Within r²SCAN, A15 BiNb3 is found to have a B0 of 168 GPa.